DD-PBE0 on HSE06 geometries predicts that the C-B pair (C_i–B_C) in 4H-silicon carbide (4H polytype, charge 0, spin 1/2, on the quasi-cubic site of C, about Cs symmetry, nucleus: Si with 3 C at 1.86 to 1.88 Å and 1 B at 1.90 Å, 2.56 Å from the atom with the most spin) (remark: this charge is never the stable one) has a Voronoi spin population of the atom of 0.069 electrons.

RPA@PBEsol on r²SCAN+rVV10 geometries predicts that an antiparallel bilayer of BN in Ab Cb stacking (sites labeled bottom to top, uppercase for anions and lowercase for cations) (remark: not checked against measurements; sensitive to the layer spacing, which this method didn't relax) has an energy relative to Ab Ba stacking of 5.54 meV per unit cell.

r²SCAN+rVV10 predicts that a shorted capacitor of polar (Pca21) HfO2 (001) between C-ended TaC(111) electrodes (8 cation planes thick, rock-salt TaC strained to fit the film, single domain, polarization counted from cubic fluorite) (remark: not checked against measurements; an electrode reconstructed; an interface reacted) has an out-of-plane polarization Pz of the film's central structure, evaluated at zero field with cubic fluorite as the reference of 63.5 μC/cm2, a mid-film electric displacement of 64.6 μC/cm2 and a perpendicular strain ε⊥ at the centre of the film, measured from bulk with the same in-plane lattice of -0.9 %.

rev-vdW-DF2 predicts that the fragmentation of adsorbed SiH3SiH2SiH2 into SiH3SiH2 and SiH2 adspecies on Si-terminated NiSi2(111) has a breaking Si–Si bond length in the transition state of 2.53 angstrom, a magnitude of the TS imaginary frequency with the slab atoms held fixed of 84 1/cm, a q_Bader(ads) at the TS of 0.13 e and a ΔE_ZPE‡ for the forward reaction of -0.03 eV.